First-principles data

Mg on Ga's site next to N on O's site in β-Ga2O3 (C2/m) (charge +3, spin 1/2, on the O site with 3 Ga at a mean 1.91 Å and the Ga site with 6 O at a mean 2.00 Å, about C1 symmetry, nucleus: Ga with 4 O at 1.77 to 1.98 Å, 2.58 Å from the atom with the most spin) was studied in DD-PBE0 on HSE06 geometries, where its CQ(⁶⁹Ga) equals 52.9 MHz and its spin density integrated over the atom's Voronoi cell equals 0.014 electrons.
Within PBEsol on HSE06 geometries, Cd on Ga's site next to P on N's site in wurtzite GaN (P63mc) (charge 0, spin 1/2, about Cs symmetry, nucleus: Ga with 4 N at 1.92 to 1.96 Å, 5.04 Å from the atom with the most spin, mean of 2 alike) is found to have a CQ(⁶⁹Ga) of 8.47 MHz and a spin density integrated over the atom's Voronoi cell of 0.006 electrons.